HSE06 predicts that an As dangling bond backed by one each of As, Ga and In, with an O atom added, near the interface of Al2O3 on As-terminated In0.5Ga0.5As(001) (0.9 Å into the In0.5Ga0.5As from interface 1, the upper As-terminated (001) face of In0.5Ga0.5As against Al2O3) (remark: one site in one model; the passivant doesn't stay bonded at the defect; the defect moves or rebonds away from this site; this method missed its lab check) has an isotropic 75As hyperfine parameter at the most spin-polarized atom in charge state -2 of 184.2 MHz.